Within DFT (r2SCAN), LiScMg2B8 (P6/mmm) is found to have a volume per atom of 9.5 Å3/atom.